{"formula": "uncovered (111) face of aluminum", "case": "W atom (bonded to 6 F, and to Al of the surface) of intact adsorbed WF6, coverage 0.91 per nm²", "xc": "RPBE ΔSCF on r2SCAN+rVV10 geometries", "remark": "not checked against measurements; partly dissociated, with a bond stretched by over 18%; at best metastable, as a reacted form is lower; about the mean of a spin-split line; less sure for a transition metal in a compound", "EB(W 4f7/2) + Φ(adsorbate-free surface) − EB(W 4f7/2 of W bonded to 6 F in gas-phase WF6) [eV]": -7.98}
{"formula": "hydroxylated (010) face of beta-Ga2O3 bearing 5.8 terminal and 5.8 bridging OH groups per square nanometer", "case": "W atom (in F5W; bonded to 5 F, and to O of the surface) of the adsorbed product of the step O-H* + WF6 → O-WF5* + HF, coverage 0.73 per nm²", "xc": "HSE06 ΔSCF on r2SCAN+rVV10 geometries", "remark": "not checked against measurements; the product may have lower forms; less sure, as electrons probably drifted into a level that the hole pulls down; less sure for a transition metal in a compound", "W 4f7/2 binding energy shift relative to W bonded to 6 F in gas-phase WF6 [eV]": -3.36}
{"formula": "OH-terminated 4H-SiC(0001) (one OH per surface Si atom)", "case": "W atom (in F5W; bonded to 5 F, and to O of the surface) of the adsorbed product of the step O-H* + WF6 → O-WF5* + HF, coverage 1.02 per nm²", "xc": "HSE06 ΔSCF on r2SCAN+rVV10 geometries", "remark": "not checked against measurements; an idealized termination; the product may have lower forms; less sure, as electrons probably drifted into a level that the hole pulls down; less sure for a transition metal in a compound", "W 4f7/2 binding energy shift relative to W bonded to 6 F in gas-phase WF6 [eV]": -4.02}
{"formula": "hydroxylated monoclinic HfO2(-111) surface (2.3 terminal OH/nm², 2.3 bridging OH/nm²)", "case": "W atom (in C12H30N4W; bonded to 4 N, and to 2 O of the surface) of reacted W(NtBu)2(NMe2)2 (turned into C12H31N4OW (with OH from the slab, on Hf and O)), coverage 0.57 per nm²", "xc": "HSE06 ΔSCF on r2SCAN+rVV10 geometries", "remark": "not checked against measurements; other products may be lower; less sure for a transition metal in a compound", "core-level W 4f7/2 binding-energy shift (relative to W bonded to 4 N in gaseous W(NtBu)2(NMe2)2) [eV]": 0.39}
{"formula": "fluorinated ZnO(10-10) surface of wurtzite, 11.9 F per nm²", "case": "W atom (in F6W; bonded to 6 F, and to O of the surface) of reacted WF6 (split into F5W (on O and Zn) and F (on Zn)), coverage 0.75 per nm²", "xc": "r2SCAN ΔSCF on r2SCAN+rVV10 geometries", "remark": "not checked against measurements; the surface is metastable, as it has a lower form; other products may be lower; less sure, as electrons probably drifted into a level that the hole pulls down; less sure for a transition metal in a compound", "W 4f7/2 binding energy shift relative to W bonded to 6 F in gas-phase WF6 [eV]": -2.02, "final-state term of ΔBE(W 4f7/2) vs. gas-phase WF6 (reference W bonded to 6 F) [eV]": -1.88}
{"formula": "silanol-terminated SiO2 (α-cristobalite, (101) face) with 4.9 single ≡Si–OH sites per nm²", "case": "W atom (in Cl3HW; bonded to H and 3 Cl, and to 2 O of the surface) of the adsorbed product of the step O-WCl4* + AlHMe2 → O-WHCl3* + AlMe2Cl (earlier: WCl5 binds at O-H and loses Cl as HCl), coverage 0.61 per nm²", "xc": "r2SCAN ΔSCF on r2SCAN+rVV10 geometries", "remark": "not checked against measurements; the product may have lower forms; less sure, as electrons probably drifted into a level that the hole pulls down; about the mean of a spin-split line; less sure for a transition metal in a compound", "W 4f7/2 binding energy shift relative to W bonded to 6 F in gas-phase WF6 [eV]": -5.33, "final-state term of ΔBE(W 4f7/2) vs. gas-phase WF6 (reference W bonded to 6 F) [eV]": -1.78}
{"formula": "GaAs(110) slab with each top Ga terminated by a single OH and each top As by a single H", "case": "W atom (in F5W; bonded to 5 F, and to O of the surface) of the adsorbed product of the step O-H* + WF6 → O-WF5* + HF, coverage 0.74 per nm²", "xc": "PBEsol ΔSCF on r2SCAN+rVV10 geometries", "remark": "not checked against measurements; the surface is metastable, as it has a lower form; the product may have lower forms; less sure, as electrons probably drifted into a level that the hole pulls down; less sure for a transition metal in a compound", "W 4f7/2 binding energy shift relative to W bonded to 6 F in gas-phase WF6 [eV]": -4.64}